Calculated properties

r2SCAN+U+rVV10 predicts that monoclinic Mn3Ni2O8(100) surface (C2/m) has a surface energy σ of 0.93 J/m².
r²SCAN predicts that the (110) surface of Pd3Se4 (Fd-3m) has a surface energy σ of 0.62 J/m².
r²SCAN predicts that orthorhombic Ni3Zr2(131) surface (Fdd2) (spin-paired calculation) has a surface energy σ of 2.03 J/m².
r²SCAN gives orthorhombic PtHf3N(131) surface (Cmcm) a surface energy σ of 2.16 J/m².
r²SCAN gives rhombohedral Ti3N(11-26) surface (R-3c) a surface energy σ of 2.40 J/m².
r²SCAN predicts that cubic Hg8Se7S(110) surface (F-43m) has a surface energy σ of 0.20 J/m².
r2SCAN+rVV10 gives the (100) surface of CaPtCu (Pnma) a surface energy σ of 1.39 J/m².
r2SCAN+rVV10 gives 1T-molybdenum(IV) sulfide(01-12) surface (remark: perhaps lowered by a distortion) a surface energy σ of 0.27 J/m².